Simulation summary

α-cristobalite SiO$_2$(101) with 4.9 single Si-OH groups per nm², reaction O-Co(C5H5)* + HCOOH → O-Co(O2CH)* + CpH (co-reactant's ligand exchange; following O-H* + CoCp2 → O-Co(C5H5)* + CpH; the grafted Co is bonded to one O and one OH of the surface), 1.63 nm² surface cell; r²SCAN+rVV10 (remark: not checked against measurements; the reference surface isn't in its lowest form); desorption energy of the gaseous product: 0.41 eV